DFT results

PbGe11 (P3m1)
functional: DFT (PBEsol)
density: 5.767 g/cm³
mean distance to the nearest neighbour: 2.485 Å
lattice constant a: 4.060 Å
lattice constant c: 20.30 Å
mean distance from the Pb site to its 4 nearest neighbours: 2.658 Å

CsPbI3 (I4/mcm)
functional: DFT-LDA
calculated band gap: 1.45 eV